Computed values

According to PBEsol, RuNi3Si8 (Pm-3m) ((001) in-plane biaxial strain of +0.8%) has a DOS near EF (about ±0.4 eV) of 0.244 states/eV per atom and an average in-plane stress (σxx + σyy)/2 (tensile > 0) of 1.110 GPa.
At the r2SCAN+D3(BJ)-ATM level, Pt4CuAgGa2 (Cmmm) shows a DOS near EF (about ±0.4 eV) of 0.238 states/eV per atom.
At the r2SCAN+SOC level, WAl5 (R-3c) shows a DOS near EF (about ±0.4 eV) of 0.257 states/eV per atom.
According to BEEF-vdW, TaNbN2 (P31m) (remark: doubtful) has a DOS near EF (about ±0.4 eV) of 0.125 states/eV per atom.
At the SG4 level, PtAg3 (Pm-3m) shows a DOS near EF (about ±0.4 eV) of 0.329 states/eV per atom.
According to r²SCAN, MnCoAl4 (P4/mmm) has a DOS near EF (about ±0.4 eV) of 0.267 states/eV per atom, a spin polarization near the Fermi level of -58.17 %, a max. Γ phonon freq. (computed cell) of 455.7 cm⁻¹ and a maximum atom-resolved spin moment of 1.043 μB.
According to HSE06, ZrTe (P-6m2) has a DOS near EF (about ±0.4 eV) of 0.160 states/eV per atom.
According to r2SCAN+D3(BJ), MgScWO4 (Imma) has a DOS near EF (about ±0.4 eV) of 0.298 states/eV per atom.
According to HSE06, FeIr5 (Cmmm) (under uniaxial strain of +2.4% in the [100] direction) has a DOS near EF (about ±0.4 eV) of 0.617 states/eV per atom, a maximum atom-resolved spin moment of 3.672 μB, a strain energy per atom of 9.227 meV/atom and a uniaxial stress (+ tensile, − compressive) of 9.012 GPa.
According to HSE06+D3(BJ), SbN2S2 (C2/m) has a DOS near EF (about ±0.4 eV) of 0.293 states/eV per atom.
At the MS-B86bl level, Y2ZrScSn4 (Cm) shows a DOS near EF (about ±0.4 eV) of 0.497 states/eV per atom.
According to LDA, V2MnOs2 (I4mm) has a DOS near EF (about ±0.4 eV) of 1.047 states/eV per atom.
According to HSE06, Ca3MgCdAl (I4/mmm) has a DOS near EF (about ±0.4 eV) of 0.517 states/eV per atom, a Hill shear modulus of 20.40 GPa, a polycrystalline Young's modulus (Hill) of 50.16 GPa, a max. Γ phonon freq. (computed cell) of 215.3 cm⁻¹, an enthalpy of mixing ΔH_mix from the P4/mmm end members Ca3Mg2Al and Ca3Cd2Al of 1.412 meV/atom and a Poisson's ratio (Hill) of 0.229.
At the MN15-L level, TaRhNiMn (I-4m2) shows a DOS near EF (about ±0.4 eV) of 0.590 states/eV per atom and a maximum atom-resolved spin moment of 3.978 μB.
According to r2SCAN+rVV10, L10 AuPd has a DOS near EF (about ±0.4 eV) of 0.767 states/eV per atom.
According to PBEsol, MgInGa4Se8 (F-43m) has a DOS near EF (about ±0.4 eV) of 0.194 states/eV per atom, a Hill shear modulus of 12.83 GPa, a polycrystalline Young's modulus (Hill) of 35.98 GPa, a c11 of 65.18 GPa, a c12 of 58.92 GPa and a c44 of 29.44 GPa.